Computed values

Calculations on trigonal Cd3Se2Te (P3m1, No. 156) with SevenNet-0 (machine-learned potential) (remark: without LO-TO splitting) yield a highest-frequency Γ mode without LO–TO splitting of 173 cm-1.

With r2SCAN+D3(BJ), we obtain for trigonal Sn4SiS4Se6 (P3m1, No. 156) a ρ of 5.105 g/cc, an avg. NN distance r_NN of 2.597 angstrom, a unit-cell parameter a of 3.687 angstrom, a lattice constant c of 30.52 angstrom and a mean bond length between the Si site and its 6 nearest neighbours of 2.490 angstrom.